wurtzite-type AlN with magnesium substituted on 4.17% and tin on 4.17% of the cation sites, stress-free, one quasi-random Al44Mg2Sn2N48 cell
functional: GGA-PBEsol
remark: the same calculation in HSE06 missed its lab check
computed energy gap (counting any defect levels): 3.23 eV

wurtzite AlN with Y on 8.33% of the cation sites, stress-free, one quasi-random Al44Y4N48 cell, uniform polarization reversal through the layered hexagonal structure
functional: HSE06 on r²SCAN+rVV10 geometries
computed energy gap (at the transition state): 4.06 eV

h-BN-like ZnO with 16.7% Sr substitution on the cation sublattice, layers constrained to be planar, stress-free, one quasi-random Zn40Sr8O48 cell
functional: r²SCAN+rVV10
remark: the same calculation in HSE06 missed its lab check
computed energy gap (counting any defect levels): 1.65 eV

polar orthorhombic (Pca21) Hf0.5Zr0.5O2 with Y on 6.25% of the cation sites, Ce on 3.12% of the cation sites and compensating vacancies on 1.56% of the O sites, stress-free, one quasi-random Zr15Hf14Y2CeO63 cell
functional: r²SCAN
remark: not checked against measurements
computed energy gap (counting any defect levels): 2.00 eV